Nb2Rh9Zn in P4/mmm, Ti substituting for Nb, 25% Ti | HSE06 | density of states N(E) averaged over approximately E_F ± 0.4 eV: 0.522 states/eV per atom
Ba2SrAg6 in P-31m, no. 162 | TM | density of states N(E) averaged over approximately E_F ± 0.4 eV: 0.427 states/eV per atom
B1 HfC | v2-sregTM | density of states N(E) averaged over approximately E_F ± 0.4 eV: 0.140 states/eV per atom
NbAu2 in I4/mmm, no. 139, Zr replacing Nb (Zr_Nb), on 1 of 9 sublattice sites | vdW-DF2 | density of states N(E) averaged over approximately E_F ± 0.4 eV: 0.691 states/eV per atom